amorphous In-Ga-Zn oxide (In:Ga:Zn = 2:3:1), O atom (bonded to 3 Ga; 2.57 Å from the defect) at an O vacancy holding one H (charge +1; as H on metal; the missing O was bonded to 1 In, 2 Ga and 1 Zn; nearest metals Ga at 2.0 Å, Zn at 2.1 Å, In at 2.3 Å, Ga at 2.4 Å and Ga at 3.4 Å)
functional: HSE06 on r2SCAN geometries
remark: such values missed their lab check; a learned potential made the glass; includes a lasting rearrangement of the glass
C_Q(¹⁷O): 6.15 MHz

a-GaZnO (Ga:Zn = 5:1), O atom (bonded to 2 Ga and 1 Zn; 3.58 Å from the defect) at interstitial H (charge +1; as a hydroxyl; nearest metals Ga at 2.4 Å, Ga at 2.4 Å, Ga at 2.8 Å, Zn at 2.9 Å and Ga at 3.0 Å)
functional: LAK on r2SCAN geometries
remark: such values missed their lab check; a learned potential made the glass
C_Q(¹⁷O): 3.98 MHz

a-InGaO (In:Ga = 1:5), O atom (bonded to 1 In and 2 Ga; 2.74 Å from the defect) at interstitial H (charge +1; as a hydroxyl; nearest metals Ga at 2.4 Å, In at 2.6 Å, Ga at 2.7 Å, Ga at 2.9 Å and Ga at 3.0 Å)
functional: LAK on r2SCAN geometries
remark: such values missed their lab check; a learned potential made the glass
C_Q(¹⁷O): 4.79 MHz

a-InGaO (In:Ga = 2:1), O atom (bonded to 3 In; 3.79 Å from the defect) at interstitial H (charge -1; as H on metal; nearest metals Ga at 1.7 Å, In at 1.9 Å, In at 2.9 Å, In at 3.2 Å and Ga at 3.6 Å)
functional: HSE06 on r2SCAN geometries
remark: such values missed their lab check; a learned potential made the glass; usually not the lowest form at this charge
C_Q(¹⁷O): 6.04 MHz

amorphous InGaZnO_x (In/Ga/Zn molar ratio 3/2/1), O atom (bonded to 1 Ga and 2 Zn; 2.79 Å from the defect) at an O vacancy (charge 0; the missing O was bonded to 2 In, 1 Ga and 1 Zn; nearest metals Ga at 1.5 Å, In at 2.1 Å, In at 2.6 Å, Zn at 2.9 Å and Zn at 3.0 Å)
functional: r2SCAN
remark: such values missed their lab check; a learned potential made the glass
C_Q(¹⁷O): -3.05 MHz
EFG asymmetry parameter η: 0.54

a-InZnO (In:Zn = 2:1), O atom (bonded to 3 In at 2.04 to 2.09 Å) (the lower in coupling of 2 such), quenched sample no. 3, free of defects
functional: LAK on r2SCAN geometries
remark: such values missed their lab check; a learned potential made the glass
C_Q(¹⁷O): 4.63 MHz

amorphous In-Ga oxide (In:Ga = 1:2), O atom (bonded to 1 In and 2 Ga; 3.79 Å from the defect) at an O vacancy with one H 3.4 Å away (charge +1; as H on metal; the missing O was bonded to 1 In and 3 Ga; the metals nearest to the vacant site are Ga at 1.8 Å, Ga at 2.0 Å, Ga at 2.2 Å, In at 2.7 Å and Ga at 3.3 Å)
functional: r2SCAN
remark: such values missed their lab check; a learned potential made the glass; the sign means little, as η is near 1
C_Q(¹⁷O): -4.97 MHz
EFG asymmetry parameter η: 0.93

a-GaZnO (Ga:Zn = 1:1), O atom (bonded to 1 Ga and 2 Zn; 3.72 Å from the defect) at interstitial H (charge -1; as a hydroxyl; nearest metals Zn at 2.3 Å, Zn at 2.5 Å, Zn at 2.6 Å, Zn at 2.6 Å and Ga at 2.8 Å)
functional: HSE06 on r2SCAN geometries
remark: such values missed their lab check; a learned potential made the glass; metals trap two of the electrons
C_Q(¹⁷O): 4.67 MHz